We ran MACE-MPA-0 (machine-learned potential) on intermetallic Zr3IrAu2Zn3 (P-62m) and found that its lowest zone-center optical phonon frequency (negative if imaginary) is 64.17 cm^-1.
We ran DFT (r2SCAN) on TiAgAl2 (P4mm) and found that its lowest zone-center optical phonon frequency (negative if imaginary) is 113.4 cm^-1.
We ran rVV10 on PtSnTe3S (P3m1) (+1% uniaxial strain along [11-20]) and found that its lowest zone-center optical phonon frequency (negative if imaginary) is 31.91 cm^-1.
When indium sulfide (In2S) (P-3m1) is calculated with DFT (r2SCAN), the lowest zone-center optical phonon frequency (negative if imaginary) is 78.48 cm^-1.